DFT (r2SCAN) run on ScZnInO4 (11-20) (R3m), 5.1 Å film finished: calculated electronic band gap = 2.21 eV
PBE0@PBE run on SnHfO3, sheet finished: calculated electronic band gap = 5.44 eV
HSE06@PBE run on ordered Zr0.5Hf0.5O2 (001) (P2/c), 7.9 Å film finished: calculated electronic band gap = 5.44 eV
HSEsol run on CdHgSSe (R3m), (11-20) surface, 6.4 Å film finished: calculated electronic band gap = 1.96 eV
GW (G0W0@PBE) run on ordered Si0.25Ge0.75C (P-43m) finished: calculated electronic band gap = 2.41 eV
HSE06@PBE run on tantalum pentoxide (Ta2O5) (Cmmm) finished: calculated electronic band gap = 3.98 eV; vs expt.: Ta2O5 (phase not stated): band gap 4.0 eV
DFT-PBEsol run on ordered Sn0.25Si0.25Ge0.5 (Fmm2) finished: calculated electronic band gap = 0.00 eV
HSE06@PBE run on SiSn (P63mc), (10-10) surface, 7.4 Å film, hydrogen-capped finished: calculated electronic band gap = 1.57 eV
hybrid DFT (HSE06) run on ordered Cd0.5Zn0.5Te (11-20) (P3m1), 8.8 Å film finished: calculated electronic band gap = 2.68 eV
HSE06@PBE run on Pt2GeCO2 (Pc) finished: calculated electronic band gap = 1.30 eV
WC run on ScAlO3 (R3c) finished: calculated electronic band gap = 4.72 eV
DFT (LDA) run on In4Al4S3Se5 (Pm) finished: calculated electronic band gap = 0.96 eV
DFT-PBE run on SrTa3C6 (R3m) finished: calculated electronic band gap = 0.00 eV
rSCAN run on ordered Mg0.125Cd0.125Zn0.75O (Pm) finished: calculated electronic band gap = 1.16 eV
PBE+D3(BJ) run on ordered In0.5Ga0.5As0.25Sb0.75 (Amm2) finished: calculated electronic band gap = 0.00 eV
DFT-PBE run on calcium selenite (CaSeO3) (Pnma) finished: calculated electronic band gap = 4.19 eV
HSE06@PBE run on HfSiC2 (R3m) finished: calculated electronic band gap = 2.06 eV
PBE+D3(BJ) run on SnPtS4 (P2/m), two-dimensional (2D) nanosheet, 2 layers finished: calculated electronic band gap = 1.25 eV
DFT (LDA) run on ordered Ga0.5Al0.5As (010) (Cm), 4.0 Å film finished: calculated electronic band gap = 1.86 eV
hybrid DFT (HSE06) run on 2H-aluminum phosphide (10-10), 16.7 Å film finished: calculated electronic band gap = 2.57 eV; vs expt.: bulk AlP (F-43m): band gap 2.5 eV (300 K)
DFT-PBEsol run on Hf3ZrO8 (I-42m) (remark: doubtful) finished: calculated electronic band gap = 4.33 eV
r2SCAN+D3(BJ) run on HfZr2SnS8 (Cm), two-dimensional (2D) nanosheet, 1 layer finished: calculated electronic band gap = 1.31 eV
HSE06@PBE run on alpha-cristobalite silica (001), 7.1 Å film finished: calculated electronic band gap = 5.43 eV; vs expt.: bulk SiO2 (phase not stated): band gap 9.0 eV (300 K)
DFT-PBE run on barium chloride (BaCl2), thin (110)-oriented layer, about 10 Å thick, with Sr for the outermost Ba finished: calculated electronic band gap = 4.56 eV